Computed values

crystal; symmetry; case; theory; remark; result
PrSF; P4/nmm, tetragonal; -; PBEsol+SOC; -; "maximum spin magnetic moment on a single atom 1.861 μ_B; maximum absolute local orbital moment 1.372 μ_B"
Tl2ZnF4; I4/mmm, tetragonal; -; PET-MAD-S 1.6 (machine-learned potential); without LO-TO splitting; highest Γ-point phonon frequency 383 cm-1
Zr3Ru4Ga; P4/mmm; neutral Ga vacancy, 32-atom cell, from the pure elements; DFT (PBEsol); -; energy of formation 3.45 eV
Mg4Zn2CoNiF16; P-1, triclinic; -; SevenNet-0 (machine-learned potential); -; "aggregate shear-wave velocity VS 3.060 km/s; θD from elastic constants 449.5 K"
Hf6CuTe2(10-10); P-62m, hexagonal; 13.0 Å thick; r2SCAN meta-GGA; -; γ_surf 1.35 J/m²
MgScZr2; Pmm2; (110) surface, 10.3 Å film; r2SCAN meta-GGA; -; "⟨dNN⟩ 3.039 angstrom; geometric slab thickness excluding atomic radii 7.938 angstrom; shortest interatomic contact 2.953 angstrom"
Y3Pd2; R-3, rhombohedral; neutral hydrogen at an interstitial site, yttrium-rich, 30 atoms/cell; r2SCAN meta-GGA; -; energy of formation -0.89 eV
MgVN2; R-3m; (11-20) surface, 7.2 Å film; HSE06 hybrid DFT; -; theoretical band gap 0.00 eV
Pt2GeSi; Pmc21; neutral Pt vacancy (site 3 of 4), 32-atom cell, from the pure elements; rev-vdW-DF2; doubtful: it includes the strain energy of another functional's geometry; energy of formation 1.24 eV
C3N2H4I; C2/m, monoclinic; ultrathin sheet, 2 monolayers; r2SCAN+D3(BJ); -; cleavage energy 0.28 J/m²
chalcopyrite ZnSnP2; -; substitutional arsenic impurity at the zinc site, on 1 of 8 sublattice sites; HSE06 hybrid DFT; -; theoretical gap between the highest occupied and lowest unoccupied levels 0.000 eV
Rb2TlCl5; I4mm; -; DFT (PBEsol); -; V/N 33.3 Å³/atom